Calculations on V4O5 (I4/m) with PBEsol yield a net magnetization of 0.5 μ_B/atom.